amorphous In-Ga-Zn-O (In:Ga:Zn = 2:1:3), In atom (bonded to 6 O; 2.74 Å from the defect) (the lower in coupling of 2 such) at interstitial H (charge -1; as a hydroxyl; nearest metals Zn at 2.4 Å, Ga at 2.5 Å, In at 2.7 Å, In at 2.7 Å and In at 2.7 Å)
functional: HSE06 on r2SCAN geometries
remark: such values missed their lab check, which had only other elements; a learned potential made the glass; metals trap two of the electrons, and in HSE06 such forms are almost never as stable as charge +1; includes a lasting rearrangement of the glass
¹¹⁵In quadrupolar coupling constant C_Q: -217 MHz

Ti_In near the a-HfO<sub>2</sub>/a-In<sub>3</sub>GaZn<sub>2</sub>O<sub>8</sub> interface, depth in a-In<sub>3</sub>GaZn<sub>2</sub>O<sub>8</sub> = 3.1 Å, relative to interface 1
functional: HISS
remark: one site in one model; shallow levels aren't counted
Fermi-level-independent charge state in the band gap of amorphous In<sub>3</sub>GaZn<sub>2</sub>O<sub>8</sub>: 1 e

clean (110) surface of molybdenum, MoO2Cl2 adsorbed on a full inhibitor layer of 1,2,4-triazole (bound by triazole → C2H3N3*; 2.6 per nm²), less one molecule per cell,, surface cell area 1.54 nm², p = 10 Pa
functional: transition-state theory on r2SCAN+rVV10
remark: not checked against measurements; with estimated vibrations
log10 of the equilibrium site occupancy (fraction of sites) by the intact molecule at 400 °C, neglecting reactions: 0.0

tetragonal (P42/nmc) Hf0.5Zr0.5O2 with Y on 6.25% of the cation sites and Ta on 6.25% of the cation sites, stress-free, one quasi-random Hf14Zr14Y2Ta2O64 cell
functional: r2SCAN+rVV10
remark: this method missed its lab check; linear only in small fields
mean static k value at fixed strain: 53.9
lowest principal low-frequency permittivity at constant strain, electronic plus ionic: 19.9
middle principal static relative permittivity at fixed strain: 64.4
largest principal static dielectric constant at fixed strain: 77.4

AgBi<sub>6</sub>S<sub>9</sub> [C2/m], at the r2SCAN equilibrium geometry, lattice constants ordered b < a < c
functional: HSE06 + Boltzmann transport with a constant mean free path
remark: the same calculation in r2SCAN missed its lab check; without dispersion, so weakly bound layers or chains may lie too far apart; so anisotropic that a polycrystal's value can lie far from the mean; numerically unsure, as it hardly conducts in one direction
apparent carrier conc. n<sub>Hall</sub> at 295 K (from magnitude of avg. R<sub>H</sub>): 0.0891 ×10²² cm⁻³

nitrogen substituting for oxygen in amorphous indium zinc oxide with In:Zn = 1:2, at an O position whose bonds measured 2.02 and 2.04 Å to Zn and 2.09 and 2.16 Å to In before the defect was created
functional: DFT-r2SCAN
remark: a learned potential made the glass; not checked against measurements, and a related check on crystals missed; the RPA puts such levels lower in energy; one site in one model; in a larger cell the conduction band may take its electrons
(+/−) thermodynamic transition level below the conduction band edge: 0.28 eV

intermediate in the aqueous oxidation of the Si-C bond of SiF3-CH3 (a cluster model of a low-k organosilicate) by H2SO5, 3 further explicit waters, etchant at 1 mol/L, its parts already together, multistep oxidation; at this point: adduct
functional: B3LYP-D4/C-PCM
silicon–carbon separation along the bond to the leaving group: 1.853 Å
new-bond length d(Si–O): 1.733 Å
new bond–leaving group bond angle: 123 deg

amorphous Al<sub>2</sub>O<sub>3</sub> with 7.2 OH per 100 Å² of surface, dicarbonyl(methylcyclopentadienyl)(nitrosyl)molybdenum adsorbed on a full inhibitor layer of acetic acid (bound by AcOH + OH* → C2H3O2* + H2O; 5.4 per nm²), surface cell area 1.11 nm²
functional: rev-vdW-DF2//r2SCAN+rVV10
remark: not checked against measurements; one patch of a glass that a learned potential made; the reference layer relaxed to a lower form; the slab has a lower form
adsorption energy for molecular (undissociated) adsorption, negative if favorable: -0.53 eV

amorphous In-Ga-Zn-O (In:Ga:Zn = 1:3:2), Zn atom (bonded to 4 O at 1.92 to 2.08 Å), defect-free quenched configuration #3
functional: DFT-r2SCAN
remark: such values missed their lab check; a learned potential made the glass
⁶⁷Zn NMR quadrupolar coupling parameter C_Q: 17.3 MHz
η<sub>Q</sub>: 0.68

parallel-aligned van der Waals bilayer of MoSi<sub>2</sub>N<sub>4</sub> with an AbBcBbA bottom layer and a BcCaCcB top layer, stacking listed bottom to top, anions in uppercase, symmetric dual-gate doping, electronic temperature 300 K, fixed atomic positions
functional: DFT (LDA)
remark: not checked against measurements
fractional carrier population of layer 1 from the bottom at a p-type doping of 3×10¹³ cm⁻²: 0.60
fractional carrier population of layer 2 from the bottom at a p-type doping of 3×10¹³ cm⁻²: 0.40
fractional carrier population of layer 1 from the bottom at a p-type doping of 1×10¹³ cm⁻²: 0.73
fractional carrier population of layer 2 from the bottom at a p-type doping of 1×10¹³ cm⁻²: 0.27
fractional carrier population of layer 1 from the bottom at a p-type doping of 0.3×10¹³ cm⁻²: 0.87
fractional carrier population of layer 2 from the bottom at a p-type doping of 0.3×10¹³ cm⁻²: 0.13

an O vacancy holding one H in amorphous In-Ga-Zn oxide (In:Ga:Zn = 3:1:2), mean over sites, Fermi level at the conduction band minimum, against ½O2 and ½H2
functional: DD-PBE0
remark: a learned potential made the glass; not checked against measurements; some of its traps are shallow in r2SCAN, and may ionise in a larger cell
defect formation energy E^f[X^q] for q = -1: 4.41 eV

the reaction SiHCl3* → SiHCl2* + Cl* on Ru(0001)
functional: harmonic transition-state theory on rev-vdW-DF2
remark: this method missed its lab check on barriers; it probably has a faster way to split; the saddle is mainly another motion than the bond's breaking; further bonds break past the saddle
decadic logarithm of the forward rate coefficient in s⁻¹ at 200 °C: 10.6
decadic logarithm of the forward rate coefficient in s⁻¹ at 300 °C: 11.0
decadic logarithm of the forward rate coefficient in s⁻¹ at 400 °C: 11.2
log10 of the reverse rate coefficient in s⁻¹ per surface site at 300 °C, for unit coverages of the reacting species: -13.5
log10 of the reaction probability per gas-surface collision at 300 °C: -0.8

hydroxylated wz-ZnO(0001) slab with a bridging OH surface density of 5.6 nm⁻², MoO2Cl2 adsorbed, surface cell area 1.08 nm², p = 10 Pa
functional: transition-state theory on optB88-vdW//r2SCAN+rVV10
remark: not checked against measurements; includes a rearrangement of the surface; the polar slab has an unscreened field
log10 of the equilibrium site occupancy (fraction of sites) by the intact molecule at 250 °C, neglecting reactions: 0.0

bare NiAl(110), surface Al atom (bonded to 6 Ni and 4 Al, and to C of the adsorbate; level with the adsorbate-free surface's top heavy atom) beside reacted InMe3 (split into C2H6In (on Al and Ni) and CH3 (on Al and Ni)), coverage 1.08 per nm²
functional: r2SCAN+rVV10
remark: other products may be lower
minimum bond distance r<sub>min</sub>(Al–Ni): 2.44 Å
maximum Al–Ni bond length: 2.52 Å
shortest Al–Al bond length: 2.85 Å
length of the longest aluminum–aluminum bond: 2.97 Å
d(Al–C_ads): 2.16 Å

amorphous TiO2 with 4.1 OH per nm², reaction O-H* + Mo(NMe2)4 → O-Mo(NMe2)3* + HNMe2 (Mo(NMe2)4 = tetrakis(dimethylamido)molybdenum), 1.46 nm² cell, gas at 10 Pa
functional: transition-state theory on rev-vdW-DF2//r2SCAN+rVV10
remark: this method missed its lab check on sticking probabilities; a lower path may exist; one patch of a glass that a learned potential made
log10 of the backward rate constant (s⁻¹) at 250 °C: 5.7
log10 γ (γ = reaction probability per collision) at 250 °C: 0.0

amorphous In-Ga-Zn-O (In:Ga:Zn = 2:1:1), O atom (bonded to 2 Ga and 2 Zn; 3.25 Å from the defect) at an O vacancy (charge 0; the missing O was bonded to 2 In and 2 Zn; nearest metals Zn at 1.6 Å, Zn at 1.9 Å, In at 2.1 Å, In at 2.5 Å and Ga at 3.4 Å)
functional: HSE06 on r2SCAN geometries
remark: such values missed their lab check; a learned potential made the glass
nuclear quadrupole coupling constant C_Q of ¹⁷O: 1.96 MHz